DFT results

MgHgTe2 [P-4m2] (+1% biaxial strain in the (001) plane) was studied in r2SCAN, where its lowest optical phonon at the zone centre (negative if imaginary) equals 32.16 cm⁻¹.
Within LDA, O [Cmme] is found to have a lowest optical phonon at the zone centre (negative if imaginary) of 120.2 cm⁻¹.
ZnTiO₃ [P1̄] was studied in r2SCAN, where its lowest optical phonon at the zone centre (negative if imaginary) equals 93.33 cm⁻¹, its mean electronic relative permittivity equals 3.740 and its long-wavelength refractive index (mean over directions) equals 1.934.
Within PET-OMat-S (machine-learned potential), KIrSe₂ [R3m] is found to have a lowest optical phonon at the zone centre (negative if imaginary) of 91.63 cm⁻¹.
Within PBEsol, ScIrPtSn [I-4m2] is found to have a lowest optical phonon at the zone centre (negative if imaginary) of 95.33 cm⁻¹, a resistivity from phonons at 300 K (in the basal plane) of 47.20 μΩ cm, a resistivity from phonons at 300 K (along c) of 15.12 μΩ cm, an electron-phonon coupling constant λ of 0.126 and an electrons' mean free path at 300 K of 20.02 nm.
SrLaAuSTe2 [Cmcm] (+0.8% biaxial strain in the (001) plane) was studied in PBEsol, where its lowest optical phonon at the zone centre (negative if imaginary) equals 25.33 cm⁻¹.
rock-salt CdS [Fm-3m] (+1% biaxial strain in the (110) plane) was studied in r2SCAN, where its lowest optical phonon at the zone centre (negative if imaginary) equals 117.3 cm⁻¹.
Within PET-MAD-S 1.6 (machine-learned potential), orthorhombic SnS [Pnma] (uniaxial strain ε = -0.75% along [010]) is found to have a lowest optical phonon at the zone centre (negative if imaginary) of 33.73 cm⁻¹.
Within HSE06, HfTiZn₂ [P4mm] (fixed HfTiAg₂ cell) (remark: doubtful: differences from other cells or methods may come from unequal k-meshes, smearings or other settings) is found to have a lowest optical phonon at the zone centre (negative if imaginary) of 108.0 cm⁻¹.
LaNiSi [I4₁md] was studied in MACE-MPA-0 (machine-learned potential), where its lowest optical phonon at the zone centre (negative if imaginary) equals 60.61 cm⁻¹.
MgBeZn₂Se₄ [P3m1] was studied in PBEsol, where its lowest optical phonon at the zone centre (negative if imaginary) equals 40.85 cm⁻¹, its mean electronic relative permittivity equals 6.301, its long-wavelength refractive index (mean over directions) equals 2.510 and its birefringence (extraordinary less ordinary index) equals 0.012.
Within r2SCAN, CaBiO3 [R3] (at 10 GPa) is found to have a lowest optical phonon at the zone centre (negative if imaginary) of 114.3 cm⁻¹, a mean electronic relative permittivity of 4.741 and a long-wavelength refractive index (mean over directions) of 2.177.